DFT results

compound & space group & system & theory & result \\
\hline
Ag2Au6Sn & Imm2 & - & HSE12s & volume 18.2 Å³ per atom \\
Ti6TaCo5 & Immm & - & PET-OMat-S (machine-learned potential) & volume 13.9 Å³ per atom \\
trigonal La$_{3}$Cu$_{8}$Zn & P3m1 & neutral point defect Va$_{Cu}$ (next to 6 Cu, 5 La and 1 Zn), 36-site supercell & r2SCAN+SOC & density of states within about 0.4 eV of the Fermi level 0.543 states/eV per atom \\
hexagonal Au$_{2}$InSn$_{3}$ & P$\bar{6}$m2 & neutral point defect Va$_{Au}$ (next to 2 Au and 6 Sn), 36 atoms per supercell, pure elements as reference & PBEsol & formation energy 0.61 eV \\
orthorhombic Rb$_{2}$AgTaS$_{4}$ & Fddd & - & r2SCAN & formation energy -1.25 eV per atom \\
monoclinic LaYO$_{4}$(010) surface & Cm & 7.9 Å thin film & HISS & ionization potential 5.60 eV \\
monoclinic Pd$_{7}$In$_{3}$ & C2/m & neutral point defect Pd$_{In}$ (next to 12 Pd), 30-site supercell & vdW-DF-C09 & density of states within about 0.4 eV of the Fermi level 0.485 states/eV per atom \\
hexagonal ScCo$_{6}$Ge$_{6}$(10$\bar{1}$1) surface & P6/mmm & 7.5 Å thin film & PBEsol & density of states within about 0.2 eV of the Fermi level 0.842 states/eV per atom \\